DFT results

## HfO2 in Pca2_1, substitutional carbon on the oxygen site, global-minimum configuration found for each charge state
HSE06 results
remark: not checked against measurements
ΔE^f (q = -2, EF = Ev, hydrostatic, ΔV/V0 = -1.5%): 180 meV
ΔE^f (q = -2, EF = Ev, hydrostatic, ΔV/V0 = +1.5%): -165 meV
formation enthalpy change of the defect in charge state -2 with -2% equibiaxial strain in the (001) plane, Fermi energy at the valence-band edge: 215 meV
formation enthalpy change of the defect in charge state -2 with +2% equibiaxial strain in the (001) plane, Fermi energy at the valence-band edge: -224 meV
ΔEf (q = -2, EF = E_VBM) at -1% strain under uniaxial stress along [100]: -7 meV
ΔEf (q = -2, EF = E_VBM) at +1% strain under uniaxial stress along [100]: 8 meV

## bixbyite O3Y2, substitutional fluorine on the oxygen site paired with substitutional fluorine on the oxygen site, global-minimum configuration found for each charge state
HSE06 results
remark: the pair may not be bound; not checked against measurements
ΔE^f (q = +2, EF = Ev, hydrostatic, ΔV/V0 = -1.5%): 40 meV
ΔE^f (q = +2, EF = Ev, hydrostatic, ΔV/V0 = +1.5%): -44 meV
change in defect formation energy at -2% biaxial strain in the (001) plane, most favorable orientation, charge state +2, Fermi level at the VBM: 88 meV
change in defect formation energy at +2% biaxial strain in the (001) plane, most favorable orientation, charge state +2, Fermi level at the VBM: 15 meV
ΔE_form (-1% strain, uniaxial stress ∥ [110], q = +2, EF at VBM, most stable orientation): 10 meV
ΔE_form (+1% strain, uniaxial stress ∥ [110], q = +2, EF at VBM, most stable orientation): -7 meV

## InGaZnO4 in P2/m, interstitial H next to interstitial O, with its cations ordered, in its lowest form at each charge
HSE06 results
remark: the pair may not be bound; the supercell may bias an open shell's anisotropy; not checked against measurements
ΔE^f (q = +2, EF = Ev, hydrostatic, ΔV/V0 = -1.5%): 374 meV
ΔE^f (q = +2, EF = Ev, hydrostatic, ΔV/V0 = +1.5%): -371 meV
formation enthalpy change of the defect in charge state +2 with -2% equibiaxial strain in the (001) plane, Fermi energy at the valence-band edge: -371 meV
ΔEf (q = +2, EF = E_VBM) at -1% strain under uniaxial stress along [100]: -38 meV
ΔEf (q = +2, EF = E_VBM) at +1% strain under uniaxial stress along [100]: 31 meV

## 2H-AlN, substitutional boron on the aluminum site, global-minimum configuration found for each charge state
HSE06 results
remark: not checked against measurements
ΔE^f (q = +1, EF = Ev, hydrostatic, ΔV/V0 = -1.5%): -96 meV
ΔE^f (q = +1, EF = Ev, hydrostatic, ΔV/V0 = +1.5%): 90 meV
formation enthalpy change of the defect in charge state +1 with -2% equibiaxial strain in the (001) plane, Fermi energy at the valence-band edge: -349 meV
formation enthalpy change of the defect in charge state +1 with +2% equibiaxial strain in the (001) plane, Fermi energy at the valence-band edge: 286 meV
ΔE_form (-1% strain, uniaxial stress ∥ [100], q = +1, EF at VBM, most stable orientation): -111 meV
ΔE_form (+1% strain, uniaxial stress ∥ [100], q = +1, EF at VBM, most stable orientation): 30 meV

## baddeleyite (O2Zr), oxygen monovacancy, global-minimum configuration found for each charge state
HSE06 results
remark: not checked against measurements
formation energy change ΔE_form of the defect in charge state 0 for a -1.5% hydrostatic change in cell volume: -20 meV
formation energy change ΔE_form of the defect in charge state 0 for a +1.5% hydrostatic change in cell volume: 8 meV
strain-induced shift in formation energy under -2% in-plane biaxial strain on (001), charge state q = 0: -24 meV
strain-induced shift in formation energy under +2% in-plane biaxial strain on (001), charge state q = 0: -43 meV
formation energy relative to the unstrained crystal at -1% strain under [100] uniaxial stress, defect charge 0: 0 meV
formation energy relative to the unstrained crystal at +1% strain under [100] uniaxial stress, defect charge 0: -5 meV

## cubic diamond (C), boron on a lattice site paired with boron on a lattice site, global-minimum configuration found for each charge state
HSE06 results
ΔE^f (q = -1, EF = Ev, hydrostatic, ΔV/V0 = -1.5%): 170 meV
ΔE^f (q = -1, EF = Ev, hydrostatic, ΔV/V0 = +1.5%): -170 meV
change in defect formation energy at -2% biaxial strain in the (001) plane, most favorable orientation, charge state -1, Fermi level at the VBM: 228 meV
change in defect formation energy at +2% biaxial strain in the (001) plane, most favorable orientation, charge state -1, Fermi level at the VBM: -673 meV
ΔE_form (-1% strain, uniaxial stress ∥ [110], q = -1, EF at VBM, most stable orientation): 18 meV
ΔE_form (+1% strain, uniaxial stress ∥ [110], q = -1, EF at VBM, most stable orientation): -182 meV

## hexagonal close-packed Ru, palladium on a lattice site
PBEsol results
remark: this method missed its lab check
ΔEf at a hydrostatic volume change ΔV/V0 = -1.5%: 32 meV
ΔEf at a hydrostatic volume change ΔV/V0 = +1.5%: -33 meV
formation energy shift under -2% in-plane biaxial strain on (001): 38 meV
formation energy shift under +2% in-plane biaxial strain on (001): -50 meV
formation energy relative to the unstrained crystal at -1% strain under [100] uniaxial stress: 7 meV
formation energy relative to the unstrained crystal at +1% strain under [100] uniaxial stress: -9 meV

## c-Si, nitrogen on a lattice site, global-minimum configuration found for each charge state
HSE06 results
formation energy change ΔE_form of the defect in charge state 0 for a -1.5% hydrostatic change in cell volume: -179 meV
formation energy change ΔE_form of the defect in charge state 0 for a +1.5% hydrostatic change in cell volume: 168 meV
formation energy shift for q = 0 under -2% in-plane biaxial strain on (001), energetically preferred orientation: -334 meV
formation energy shift for q = 0 under +2% in-plane biaxial strain on (001), energetically preferred orientation: 254 meV
change in defect formation energy at -1% strain under uniaxial stress along [110] for charge state 0, most favorable orientation: -130 meV
change in defect formation energy at +1% strain under uniaxial stress along [110] for charge state 0, most favorable orientation: 2 meV

## hexagonal La2O3 in P-3m1, Al on La's site next to a vacancy of O, in its lowest form at each charge
HSE06 results
remark: the supercell may bias an open shell's anisotropy; not checked against measurements
ΔE^f (q = +1, EF = Ev, hydrostatic, ΔV/V0 = -1.5%): -31 meV
ΔE^f (q = +1, EF = Ev, hydrostatic, ΔV/V0 = +1.5%): 8 meV
formation enthalpy change of the defect in charge state +1 with -2% equibiaxial strain in the (001) plane, Fermi energy at the valence-band edge: -417 meV
formation enthalpy change of the defect in charge state +1 with +2% equibiaxial strain in the (001) plane, Fermi energy at the valence-band edge: 363 meV
ΔE_form (-1% strain, uniaxial stress ∥ [100], q = +1, EF at VBM, most stable orientation): -26 meV
ΔE_form (+1% strain, uniaxial stress ∥ [100], q = +1, EF at VBM, most stable orientation): -6 meV

## L12 Al3Sc in Pm-3m, Hf on Sc's site
PBEsol results
remark: not checked against measurements
ΔEf at a hydrostatic volume change ΔV/V0 = -1.5%: -13 meV
ΔEf at a hydrostatic volume change ΔV/V0 = +1.5%: 14 meV
formation energy shift under -2% in-plane biaxial strain on (001): -29 meV
formation energy shift under +2% in-plane biaxial strain on (001): 26 meV
formation energy relative to the unstrained crystal at -1% strain under [100] uniaxial stress: -6 meV
formation energy relative to the unstrained crystal at +1% strain under [100] uniaxial stress: 5 meV

## HfO4Zr in Pc, substitutional rhodium on the hafnium site, ordered alloy, lowest-energy configuration for each charge state
HSE06 results
remark: not checked against measurements
ΔE^f (q = -1, EF = Ev, hydrostatic, ΔV/V0 = -1.5%): 20 meV
ΔE^f (q = -1, EF = Ev, hydrostatic, ΔV/V0 = +1.5%): -26 meV
formation enthalpy change of the defect in charge state -1 with -2% equibiaxial strain in the (001) plane, Fermi energy at the valence-band edge: -48 meV
formation enthalpy change of the defect in charge state -1 with +2% equibiaxial strain in the (001) plane, Fermi energy at the valence-band edge: -40 meV
ΔEf (q = -1, EF = E_VBM) at -1% strain under uniaxial stress along [100]: -7 meV
ΔEf (q = -1, EF = E_VBM) at +1% strain under uniaxial stress along [100]: -6 meV

## rutile SnO2 in P42/mnm, In on Sn's site next to a vacancy of O, in its lowest form at each charge
HSE06 results
remark: not checked against measurements
ΔE^f (q = +1, EF = Ev, hydrostatic, ΔV/V0 = -1.5%): 75 meV
ΔE^f (q = +1, EF = Ev, hydrostatic, ΔV/V0 = +1.5%): -85 meV
formation enthalpy change of the defect in charge state +1 with -2% equibiaxial strain in the (001) plane, Fermi energy at the valence-band edge: 34 meV
formation enthalpy change of the defect in charge state +1 with +2% equibiaxial strain in the (001) plane, Fermi energy at the valence-band edge: -107 meV
ΔEf (q = +1, EF = E_VBM) at -1% strain under uniaxial stress along [100]: 0 meV
ΔEf (q = +1, EF = E_VBM) at +1% strain under uniaxial stress along [100]: -11 meV

## B2 AlRu, substitutional yttrium on the aluminum site
PBEsol results
remark: not checked against measurements
ΔEf at a hydrostatic volume change ΔV/V0 = -1.5%: 238 meV
ΔEf at a hydrostatic volume change ΔV/V0 = +1.5%: -232 meV
formation energy shift under -2% in-plane biaxial strain on (001): 347 meV
formation energy shift under +2% in-plane biaxial strain on (001): -309 meV
formation energy relative to the unstrained crystal at -1% strain under [100] uniaxial stress: 57 meV
formation energy relative to the unstrained crystal at +1% strain under [100] uniaxial stress: -54 meV

## theta-Al2O3, substitutional silicon on the aluminum site, global-minimum configuration found for each charge state
HSE06 results
remark: not checked against measurements
ΔE^f (q = +1, EF = Ev, hydrostatic, ΔV/V0 = -1.5%): -33 meV
ΔE^f (q = +1, EF = Ev, hydrostatic, ΔV/V0 = +1.5%): 31 meV
formation enthalpy change of the defect in charge state +1 with -2% equibiaxial strain in the (001) plane, Fermi energy at the valence-band edge: -36 meV
formation enthalpy change of the defect in charge state +1 with +2% equibiaxial strain in the (001) plane, Fermi energy at the valence-band edge: 32 meV
ΔEf (q = +1, EF = E_VBM) at -1% strain under uniaxial stress along [100]: 7 meV
ΔEf (q = +1, EF = E_VBM) at +1% strain under uniaxial stress along [100]: -9 meV

## zincite (OZn), oxygen monovacancy paired with substitutional copper on the zinc site, global-minimum configuration found for each charge state
HSE06 results
remark: not checked against measurements
ΔE^f (q = -1, EF = Ev, hydrostatic, ΔV/V0 = -1.5%): -154 meV
ΔE^f (q = -1, EF = Ev, hydrostatic, ΔV/V0 = +1.5%): 134 meV
formation enthalpy change of the defect in charge state -1 with -2% equibiaxial strain in the (001) plane, Fermi energy at the valence-band edge: -283 meV
formation enthalpy change of the defect in charge state -1 with +2% equibiaxial strain in the (001) plane, Fermi energy at the valence-band edge: 231 meV
ΔE_form (-1% strain, uniaxial stress ∥ [100], q = -1, EF at VBM, most stable orientation): -59 meV
ΔE_form (+1% strain, uniaxial stress ∥ [100], q = -1, EF at VBM, most stable orientation): 10 meV

## hafnon (HfO4Si), substitutional tin on the hafnium site, global-minimum configuration found for each charge state
HSE06 results
remark: not checked against measurements
ΔE^f (q = -2, EF = Ev, hydrostatic, ΔV/V0 = -1.5%): 408 meV
ΔE^f (q = -2, EF = Ev, hydrostatic, ΔV/V0 = +1.5%): -411 meV
formation enthalpy change of the defect in charge state -2 with -2% equibiaxial strain in the (001) plane, Fermi energy at the valence-band edge: 710 meV
formation enthalpy change of the defect in charge state -2 with +2% equibiaxial strain in the (001) plane, Fermi energy at the valence-band edge: -698 meV
ΔE_form (-1% strain, uniaxial stress ∥ [100], q = -2, EF at VBM, most stable orientation): 165 meV
ΔE_form (+1% strain, uniaxial stress ∥ [100], q = -2, EF at VBM, most stable orientation): -168 meV